Computed values

When MgPdO3 (R3c) is calculated with hybrid DFT (HSE06), the birefringence at 193 nm from the HSE06 band structure is 0.061 and the refractive index n at 193 nm from the HSE06 band structure is 0.93.
We ran hybrid DFT (HSE06) on tetragonal FeLaBaO4 (No. 107) and found that its birefringence at 193 nm from the HSE06 band structure is 0.109 and its refractive index n at 193 nm from the HSE06 band structure is 2.22.